Computed values

## Hf5ZrVSb2 (Amm2)
MACE-MPA-0 (machine-learned potential) results
bulk modulus: 104 GPa